Crystal; System; Theory; Result
gaseous ZnH(SH); name: hydrido(sulfanyl)zinc; ωB97M-V without VV10//ωB97X-D3(BJ); permanent dipole moment 1.18 D
gaseous Cu(nacnac)(PF3); nacnac: N,N'-dimethyl-2,4-pentanediiminato; PBE0-D3(BJ); "permanent dipole moment 1.50 D; HOMO level -5.42 eV; calculated HOMO–LUMO gap 4.48 eV; zero-point vibrational correction 537.3 kJ/mol; standard-state entropy at 298 K 555 J/(mol K); harmonic frequency of the strongest IR band 878 cm^-1"
gaseous ZnCpMe; name: (cyclopentadienyl)(methyl)zinc; ωB97M-V without VV10//ωB97X-D3(BJ); permanent dipole moment 0.23 D
gaseous Mn(CO)5Cl; from the crystal with space group Pnma, 4 formula units per primitive cell; rev-vdW-DF2; "permanent dipole moment 2.59 D; smallest harmonic vibrational wavenumber ν̃_min 50 cm^-1; average Mn–Cl bond length 2.369 Å; average Mn–C bond length 1.844 Å"
gaseous Sn(Me-amd)2; Me-amd: N,N'-dimethylacetamidinato; PBE0-D3(BJ); "permanent dipole moment 2.55 D; HOMO level -5.51 eV; calculated HOMO–LUMO gap 5.20 eV; zero-point vibrational correction 685.3 kJ/mol; standard-state entropy at 298 K 592 J/(mol K); harmonic frequency of the strongest IR band 1623 cm^-1"
gaseous CoOF; name: fluorooxocobalt; ωB97M-V without VV10//ωB97X-D3(BJ); permanent dipole moment 0.06 D
gaseous Si(CH2tBu)Cl3; -; PBE0-D3(BJ); "permanent dipole moment 2.41 D; HOMO level -8.70 eV; calculated HOMO–LUMO gap 8.30 eV; zero-point vibrational correction 409.1 kJ/mol; standard-state entropy at 298 K 459 J/(mol K); harmonic frequency of the strongest IR band 587 cm^-1"
gaseous Si(OH)(OMe)2; name: hydroxodimethoxosilicon; ωB97M-V without VV10//ωB97X-D3(BJ); permanent dipole moment 0.87 D